First-principles data

Task: estimate the HSE06 hybrid DFT result for La4PSb3 in Cmmm, #65.
Answer: calculated band-gap energy 0.0 eV

Task: estimate the DFT (PBEsol) result for Pd2CuIn4 (10-11) in R-3m, #166 (10.9 Å film).
Answer: vacuum work function 4.0 eV

Q: What does DFT-LDA give for a neutral Se vacancy (site 2 of 2) in Ba4SSe3 in R-3m (32-atom cell)?
A: The total spin moment ms of the cell is 0.000 μB and the max. atomic spin moment ms is 0.000 μB.

Q: What does HSE06 hybrid DFT give for I substituting for Br in cesium hexafluorobromate(V) (CsBrF6) in R-3m, #166 (1 in 4) (remark: doubtful: it includes the strain energy of another functional's geometry)?
A: The energy of substitution is -3.8 eV.

Q: What does DFT (PBEsol) give for Sb substituting for P in FeCoPd2P2 in P-4m2, #115 (1 in 8)?
A: The electronic density of states near the Fermi level (within about 0.4 eV) is 0.681 states/eV per atom.

Task: estimate the r2SCAN meta-GGA result for Se substituting for Al in 2H delafossite silver aluminium oxide (1 in 8).
Answer: cell parameter a 2.906 Å, length of lattice vector c 12.55 Å, average distance from the dopant site to its 6 nearest neighbors 2.033 Å and atomic volume change ΔΩ/Ω0 4.285 %

Q: What does PET-MAD-S 1.6 (machine-learned potential) give for InAlP2 in Cm, #8?
A: The E_form is -0.5 eV/atom.

Task: estimate the SevenNet-l3i5 (machine-learned potential) result for LaRuCo2 in R3m, #160.
Answer: GH 22.91 GPa, Young's modulus E in the Hill approximation 64.12 GPa, second-order elastic constant C11 176.9 GPa, second-order elastic constant C12 85.45 GPa, second-order elastic constant C13 74.82 GPa and second-order elastic constant C33 139.3 GPa